Ti₅Sn₃/CdS(101̄0) / r2SCAN with HSE06 band edges (remark: this method failed its lab check) / electron Schottky barrier: -0.02 eV / hole Schottky barrier: 2.18 eV
Ni(001)/TaN(110) (rock salt structure) / r2SCAN+rVV10 / film–substrate separation: 1.94 Å